Q: What does scalar-relativistic r²SCAN give for a two-atom system of uncharged B and Pd in free space (lowest-energy state found, separate α and β spatial orbitals)?
A: The expectation value of S² (0.4 Å apart) is 0.77, the expectation value of S² (0.45 Å apart) is 0.77, the expectation value of S² (0.5 Å apart) is 0.77, the expectation value of S² (0.6 Å apart) is 0.79, the expectation value of S² (0.7 Å apart) is 0.75 and the expectation value of S² (0.8 Å apart) is 0.75.

Q: What does scalar-relativistic r²SCAN give for a two-atom system of uncharged Pd and Au in free space (lowest-energy state found, separate α and β spatial orbitals)?
A: The expectation value of S² (0.4 Å apart) is 3.76, the expectation value of S² (0.45 Å apart) is 1.75, the expectation value of S² (0.5 Å apart) is 1.13, the expectation value of S² (0.6 Å apart) is 0.76, the expectation value of S² (0.7 Å apart) is 0.76 and the expectation value of S² (0.8 Å apart) is 0.76.